First-principles data

wurtzite GaN with 33.3% Zn and 16.7% Ta on the cation sublattice, stress-free, one quasi-random Ga24Zn16Ta8N48 cell by r²SCAN+rVV10 (remark: the same calculation in HSE06 missed its lab check) -> computed band gap (counting any defect levels) 1.20 eV
bare Cu(111), reaction Hf(OiPr)4 → C12H27HfO4* + H* (by C-H scission; Hf(OiPr)4 = tetraisopropoxohafnium) at a full inhibitor layer of aniline (bound by aniline → C6H6N* + ½ H2; 5.4 per nm²), less one molecule per cell,, 1.48 nm² cell by rev-vdW-DF2//r²SCAN+rVV10 (remark: not checked against measurements) -> transition-state energy (relative to the separated reactants) 1.20 eV, activation barrier (from the adsorbed state) 1.99 eV, shift of the transition-state energy by the inhibitor (inhibited less uninhibited surface, each at its best site) 1.60 eV, reaction energy (from the separated reactants to the adsorbed products) 0.80 eV
β-gallium(III) oxide, substitutional Bi on the Ga site, in its lowest form at each charge by HSE (remark: not checked against measurements) -> transition level above valence band (+1/0) 2.08 eV, pressure coefficient of the transition level's height above the valence band (+1/0) 21 meV/GPa, pressure coefficient of the transition level's depth below the conduction band (+1/0) 25 meV/GPa
interstitial O in a non-crystalline In-Ga-Zn mixed oxide (In:Ga:Zn = 2:1:1 by moles of metal), at a site where it rests at charge 0 as a peroxide ion, with O bonded to Ga at 2.01 Å, In at 2.18 Å, and O bonded to In at 2.20 Å, In at 2.21 Å, In at 2.60 Å by DD-PBE0 (remark: a learned potential made the glass; not checked against measurements, and a related check on crystals missed; one site in one model) -> transition level below conduction band (0/-2) 0.99 eV, transition level above valence band (0/-2) 2.32 eV
nitrided SiO$_2$ on the 4H-SiC{0001} faces, C atom (bonded to 3 Si at 1.98 to 2.00 Å; 0.0 Å from the defect's centre; 0.4 Å into the amorphous SiO2 from the interface at the Si face (0001) of 4H-SiC) at a C dangling bond (backed by three Si, a C adatom over a second-layer C) (charge 0; spin moment 1 μB; 0.4 Å into the amorphous SiO2 from the interface at the Si face (0001) of 4H-SiC) in a stack by HSE06 ΔSCF (remark: atoms' shifts narrowly missed their lab check; one small model of the interface; the mean of any spin-split line) -> core-level C 1s binding-energy shift (relative to the same atom without the defect) 0.03 eV
TiN (100), bare, reaction SiMe3(OMe) → C4H11OSi* + H* (by C-H scission, with the H going to the surface's N; SiMe3(OMe) = methoxytrimethylsilane), 1.16 nm² cell, gas at 10 Pa by transition-state theory on optB88-vdW//r²SCAN+rVV10 (remark: r2SCAN+rVV10 missed its lab check on sticking probabilities; with estimated vibrations) -> log10 of the rate constant of the reaction from the adsorbed state in s⁻¹ (250 °C) 3.4
HfOF$_2$ (amorphous), reaction Hf* + 4 F* + 4 Al(CH3)3(g) → Hf vacancy + Hf(CH3)4(g) + 4 AlF(CH3)2(g) at a top Hf atom (originally bonded to 6 F), 1.39 nm² cell by HSE06-D3(BJ)//r²SCAN+rVV10 (remark: r2SCAN+rVV10 missed its lab check on which materials etch; one site of one small amorphous model) -> overall reaction energy per atom removed 3.73 eV
alpha-quartz SiO2 (space group P3221), B on Si's site next to C on Si's site, charge 0, spin 1/2, about C1 symmetry, nucleus: C with 3 O at 1.20 to 1.34 Å, part of the defect, 2.6 Å from the atom with the most spin by PBEsol on HSE06 geometries -> isotropic ¹³C hyperfine coupling a -1.15 MHz, axial ¹³C hyperfine coupling b (A∥ = a + 2b) 0.80 MHz, net spin on the atom (in its Voronoi cell) 0.000 electrons
amorphous InGaZnO4, Ga atom (bonded to 4 O at 1.79 to 1.89 Å), defect-free, quenched sample 7 by r²SCAN with semicore states (remark: such values missed their lab check; a learned potential made the glass) -> quadrupole coupling C_Q of ⁷¹Ga -19.2 MHz
reconstructed fluorinated monoclinic ZrO$_2$($\bar{1}$11) surface bearing F, after replacement of 4.5 O atoms per nm² with 2 F each, reaction O(surface) + 2 HF(g) → 2 F(surface) + H2O(g), 1.33 nm² cell by HSE06//r²SCAN+rVV10 (remark: not checked against measurements; a rebuilt layer, which a real surface needn't reach) -> mean reaction energy (from zero up to this coverage) -1.11 eV, mean reaction energy (from 3.0 per nm² up to this coverage) -1.06 eV
Mo(110) with 0.9×10¹⁴ I/cm² on its terrace, etch step *MoI2 + *I → MoI3(g) (the Mo is an adatom, and takes I from the terrace), 1.12 nm² cell by RPBE//r²SCAN+rVV10 (remark: not checked against measurements) -> activation barrier 0.33 eV, reverse barrier (from the adsorbed products) -0.03 eV
Ru(CH$_3$C(CH$_2$)CH$_3$)Cl(CO)$_3$ adsorbate on the Al-terminated RuAl(100) slab by rev-vdW-DF2 (remark: this method missed its lab check) -> formation energy (against Ru(s), CH4(g), H2O(g), HCl(g) and H2(g)) 5.90 eV
beta-silicon nitride (space group P6$_3$/m), substitutional Ti on the Si site, charge -2, spin 1, about Cs symmetry, nucleus: Si with 4 N at 1.64 to 1.74 Å, 3.17 Å from the atom with the most spin by HSE (remark: the isotropic part lacks core polarization) -> isotropic ²⁹Si hyperfine coupling a -11.4 MHz, axial ²⁹Si hyperfine coupling b (A∥ = a + 2b) -0.79 MHz
[Zn(C$_3$H$_6$NO$_3$)(H$_2$O)$_4$]⁺(aq), octahedral, singlet, ligand bound by 1 amine N and 1 carboxyl O, protonated at alcohol O; ligand, in any protonation state: L-serinate by B3LYP-D4/C-PCM with no outer waters -> O-H bond length of the most positive H 0.971 Å, zero-point energy 529.1 kJ/mol, coordination number of Zn 6
short-circuited W(110)/Hf$_{0.5}$Zr$_{0.5}$O$_2$(001)/W(110) capacitor with a polar Pca2_1 film, 8 cation planes thick, ordered alloy, bcc W strained to fit the film, abrupt single-domain model, polarization counted from cubic fluorite, with La in place of all the outermost cations and 1/2 O removed for each outermost cation at its top interface, at the top electrode by RPBE on r²SCAN+rVV10 geometries (remark: the same calculation in r2SCAN+rVV10 missed its lab check; includes any change in the interface's bonding) -> change in the electron barrier on polarization switching (pointing away from the electrode minus toward it) 0.66 eV
the reaction Rh(C2H4)(Cp)* → Rh(Cp)* + C2H4* on Rh(211) by r²SCAN+rVV10//rev-vdW-DF2 (remark: this method puts whole depositions too far uphill; the slab's lower magnetic state isn't used) -> reaction energy (each species adsorbed separately) -0.85 eV